Computed values

At the DFT (LDA) level, Si₂CGe (P3m1, No. 156) shows an average DOS within approximately ±0.4 eV of the Fermi level of 0.209 states/eV per atom.
At the DFT-r2SCAN level, a substitutional Pd impurity at the Au site in B2 AuMg (site fraction 1/16) shows an average DOS within approximately ±0.4 eV of the Fermi level of 0.259 states/eV per atom.